Simulation summary

Calculations on a (010) film of CoNi₃Pt₃ (roughly 7 angstroms thick, using the ordered phase's crystallographic axes) with DFT-PBEsol yield a density of states within about 0.2 eV of the Fermi level of 1.423 states/eV per atom, a spin polarisation near the Fermi level of -59.15 % and a largest spin moment on one atom of 1.987 μB.
With DFT-r2SCAN, we obtain for Fe₃NiV₂Zn₆ (space group I4mm) (remark: doubtful) a density of states within about 0.4 eV of the Fermi level of 0.501 states/eV per atom, a spin polarisation near the Fermi level of -21.78 %, a largest spin moment on one atom of 2.924 μB and an energy of mixing from VNi2Zn3 and VFe2Zn3 in the P4/mmm structure of 1.644 meV/atom.
With r2SCAN+D3(BJ), we obtain for the C₂TcU(001) surface (space group Pnma) (11.0 Å slab) a work function of 4.7 eV.
Calculations on the ordered Mg₀.₇₅Zn₀.₂₅O(100) surface (space group P4/nmm) (4.5 Å slab) with vdW-DF3-opt2 yield an electron affinity of 4.0 eV.
With DFT-PBEsol, we obtain for the (10-10) surface of AgCuAl3 (space group P-3m1) (11.0 Å film) a calculated band gap of 0.0 eV.
With DFT-PBEsol, we obtain for NiPd₃Ti₄ (space group Cm) a density of 8.102 g/cm³, a mean distance to the nearest neighbour of 2.608 Å, a lattice constant a of 5.457 Å, a lattice constant b of 8.919 Å, a lattice constant c of 5.371 Å and a β of the conventional cell of 116.8 °.
Calculations on lanthanum lutetium oxide (LaLuO₃) (space group C2/m) with DFT-r2SCAN yield a volume of 15 Å³/atom.
With r2SCAN+SOC, we obtain for an indium substitutional on aluminum in Al₃NiTa₂ (space group R3̄m) (on 1 of 12 sublattice sites) a density of states within about 0.4 eV of the Fermi level of 0.520 states/eV per atom.
With DFT-HSE06, we obtain for the ordered In₀.₅Al₀.₅Sb₀.₅As₀.₅(112̄0) surface (space group P3m1) (4.3 Å slab) a mean distance to the nearest neighbour of 2.508 Å, a distance between the film's outermost nuclei of 2.776 Å and a shortest distance between two atoms of 2.413 Å.
With DFT-HSE06, we obtain for Ba3NiGe2O8 (space group P-3m1) a calculated widest gap near the Fermi level of 4.962 eV, a calculated gap between filled and empty levels of 4.962 eV and a largest spin moment on one atom of 1.769 μB.
With r2SCAN+D3(BJ)-ATM, we obtain for Ca₂GePt₂ (space group Fdd2) a density of states within about 0.4 eV of the Fermi level of 0.366 states/eV per atom.
With DFT (LDA), we obtain for the neutral arsenic self-interstitial in Al₆AsP₄Sb (space group Pm) (relative to the pure elements, supercell of 48 atoms) (remark: doubtful: it includes the strain energy of another functional's geometry) a formation energy of 2.7 eV.
Calculations on a sheet of Sn₂Te₃ (space group R3̄m) (3-layer slab) with r2SCAN+rVV10+SOC yield a work function of 4.9 eV.
With vdW-DF3-opt1, we obtain for CuMo₇N₈ (space group Aem2) (intermediate pair configuration) (remark: doubtful: it includes the strain energy of another functional's geometry) an interaction energy of the pair (negative for attraction) of -0.009 eV.
With DFT-PBEsol, we obtain for the (100) surface of Zr6PtPd (space group I4/mmm) (7.0 Å film) a surface energy of 1.8 J/m2.
With r2SCAN+SOC, we obtain for AuInY (space group P31m) a density of states within about 0.4 eV of the Fermi level of 0.386 states/eV per atom.
Calculations on a lead substitutional on barium in BaS₃Te (space group Pnma) (on 1 of 8 sublattice sites) with MACE-MPA-0 (machine-learned potential) yield a substitution energy of 3.8 eV.
Calculations on the Se₂SnTa(112̄0) surface (space group P6̄m2) (8.5 Å slab) with r2SCAN+SOC yield a work function of 4.3 eV.
With DFT-r2SCAN, we obtain for a (100) film of Fe₄Ge₂Lu (slab thickness of about 10 Å) a density of states within about 0.2 eV of the Fermi level of 0.809 states/eV per atom, a spin polarisation near the Fermi level of -17.93 % and a largest spin moment on one atom of 2.690 μB.
Calculations on Ca8PN4 (space group F-43m) with DFT-HSE06 yield a density of states within about 0.4 eV of the Fermi level of 0.192 states/eV per atom.
With HSE06+D3(BJ), we obtain for a neutral tellurium vacancy defect (site 2 of 8) in ordered Sn₀.₅Ge₀.₅Sb₂Te₄ (space group Pm) (relative to the pure elements, supercell of 28 atoms) (remark: doubtful: it includes the strain energy of another functional's geometry) a formation energy of 2.0 eV.
Calculations on Ag₃GaMgZn (space group P2₁/m) with DFT-PBEsol yield a density of states within about 0.4 eV of the Fermi level of 0.272 states/eV per atom, a shear modulus (Hill average) of 32.57 GPa, a Young's modulus (Hill average) of 87.14 GPa, a Poisson's ratio (Hill average) of 0.338, a longitudinal speed of sound in a polycrystal of 4.063 km/s and a transverse speed of sound in a polycrystal of 2.012 km/s.
Calculations on N substituting for C (site 1 of 8) in NbSi3C4 (space group Pm) (1 in 16) with DFT (LDA) (remark: doubtful: it includes the strain energy of another functional's geometry) yield a substitution energy of -2.7 eV.
Calculations on FeCo4Ga3 (space group P4/mmm) with PBEsol+DMFT yield a largest lasting moment of a d shell in the paramagnet of 2.557 μB and a largest instantaneous moment of a d shell of 2.771 μB.
Calculations on the (11-20) surface of Ir2CoAl (space group P3m1) (6.8 Å film) with DFT-PBEsol yield a surface energy of 2.6 J/m2.
Calculations on a sheet of Pd₃S₈V₂ (space group P3̄m1) (1-layer) with r2SCAN+D3(BJ) yield an ionization potential of 7.1 eV.
With DFT-r2SCAN, we obtain for Ca₂N₂P₂SnZr (space group P2/m) a formation energy of -0.7 eV/atom.
With DFT-PBEsol, we obtain for the GaMnSn(001) surface (space group I4/mmm) (12.2 Å slab) a magnetic moment of 0.8 μB/atom.
With DFT-PBEsol, we obtain for a phosphorus substitutional on carbon (next to 4 Si) in ordered Ge₀.₅Si₂.₅C (space group P3m1) (on 1 of 8 sublattice sites) a substitution energy of -0.6 eV.
Calculations on the (010) surface of Ga2Al2PSb3 (space group Cm) (6.3 Å film) with DFT-HSE06 yield an electron affinity of 4.7 eV.
Calculations on the (010) surface of Sc2Ni2Si (space group C2/c) (10.0 Å film) with DFT-HSE06 yield a calculated band gap of 0.0 eV.
Calculations on a neutral palladium antisite on the strontium site in PPd₃Sr (space group C2/m) (relative to the pure elements, supercell of 30 atoms) with DFT-PBEsol yield a formation energy of 3.5 eV.